First-principles data

Q: What does isotropic Eliashberg theory in r2SCAN give for Zr4SiC2 [#63]?
A: The superconducting temperature by isotropic Eliashberg theory in r2SCAN, with any correction for spin-orbit coupling is 0.9 K.

Q: What does isotropic Eliashberg theory in r2SCAN give for CaTi2Rh3 [#123]?
A: The superconducting temperature by isotropic Eliashberg theory in r2SCAN, with any correction for spin-orbit coupling is 0.0 K.

Q: What does isotropic Eliashberg theory in r2SCAN give for SrPd5 [#191]?
A: The superconducting temperature by isotropic Eliashberg theory in r2SCAN, with any correction for spin-orbit coupling is 0.1 K.

Task: estimate the isotropic Eliashberg theory in r2SCAN result for B2 ZrRu.
Answer: superconducting temperature by isotropic Eliashberg theory in r2SCAN, with any correction for spin-orbit coupling 0.0 K

Q: What does isotropic Eliashberg theory in r2SCAN give for Sc4ZnS2 [#63]?
A: The superconducting temperature by isotropic Eliashberg theory in r2SCAN, with any correction for spin-orbit coupling is 1.2 K.

Task: estimate the isotropic Eliashberg theory in r2SCAN result for Sc4BS3 [Cmmm].
Answer: superconducting temperature by isotropic Eliashberg theory in r2SCAN, with any correction for spin-orbit coupling 0.0 K

Q: What does isotropic Eliashberg theory in r2SCAN give for PrZrN2 [#166]?
A: The superconducting temperature by isotropic Eliashberg theory in r2SCAN, with any correction for spin-orbit coupling is 3.3 K.

Q: What does isotropic Eliashberg theory in r2SCAN give for LaPd5 [#191]?
A: The superconducting temperature by isotropic Eliashberg theory in r2SCAN, with any correction for spin-orbit coupling is 2.3 K.